Compound & Symmetry & Theory & Result \\
\hline
Ce$_4$N$_2$Se$_3$ & Pnma, orthorhombic & r2SCAN shifted to the HSE06 gap & n(0) 2.62; clamped-ion dielectric permittivity ε(∞) 6.89; n(589 nm) 2.81; Δn (long-wavelength limit) 0.028; birefringence Δn at 589 nm 0.092; lowest photon energy with direct absorption coefficient α$_{dir}$ ≥ 1 μm⁻¹ 1.81 eV \\
nickel(II) chromate (NiCrO$_4$) & C2/m, monoclinic & r2SCAN+U & enthalpy of formation -1.54 eV per atom \\